Computed values

Formula, Space group, System, Method, Result, experimental value
Cd2ZnTe3, P3m1, -, GGA-PBEsol, lowest ω_opt(Γ) (< 0 if imaginary) 26.86 cm^-1, -
HfNb2TaC4, P2/m, -, GGA-PBEsol, bulk modulus 308 GPa, -
LaY4Ag, P4/mmm, -, SG4, cell volume per atom 29 Å³/atom, -
Pt4TeS3Se4, Cm, -, LDA, theoretical VBM–CBM gap 0.0 eV, -
HgGa4P4Se, R3m, -, PET-MAD-S 1.6 (machine-learned potential), formation enthalpy -0.4 eV/atom, -
Cd6S5Te, P3m1, -, PET-OMat-S (machine-learned potential), formation enthalpy -0.6 eV/atom, -
Si5C3Ge2, I-4m2, ε_biax = +1.6% in the (001) plane, HSE06, cell volume per atom 14 Å³/atom, -
VNi5, P-62m, -, MACE-MPA-0 (machine-learned potential), VRH shear modulus G 84.85 GPa; Hill Young's modulus EH 225.3 GPa; C11 351.4 GPa; C12 175.2 GPa; C13 129.2 GPa; C33 387.9 GPa, -
KLuO2, P63/mmc, -, r2SCAN+D3(BJ)-ATM, theoretical smallest valence-to-conduction band gap at the same k-point 4.327 eV, -
HfZrS4, P-3m1, ε_biax = +2.25% in the (0001) plane, r2SCAN+D3(BJ), E_strain 11.52 meV per atom; mean in-plane stress σ∥ (positive = tensile) 3.620 GPa, -
Ru2Ge, P-62m, -, OFR2, formation enthalpy 0.1 eV/atom, -
2H-silicon carbide, -, "(11-20)-plane biaxial strain: +1.5%, cell clamped out of plane", TASK, theoretical smallest valence-to-conduction band gap at the same k-point 5.048 eV, "unstrained SiC (3C, F-43m): smallest direct gap = 6.0 eV (298 K)"
NbRh2Al3, P4/mmm, -, optPBE-vdW, theoretical VBM–CBM gap 0.0 eV, -
rock-salt scandium phosphide, Fm-3m, -, r²SCAN, Poisson's ratio from the Hill-averaged bulk and shear moduli 0.224; longitudinal sound velocity vl (polycrystalline) 7.635 km/s; transverse acoustic velocity vT in polycrystalline form 4.554 km/s; ΘD (elastic) 563.7 K, -
Cu2CdSiS2Se2, Fmm2, pressurized to 2 GPa, LDA, cell volume per atom 19 Å³/atom, -
ZrVBr6, P-31m, pressurized to 1.5 GPa, vdW-DF2, cell volume per atom 30 Å³/atom, -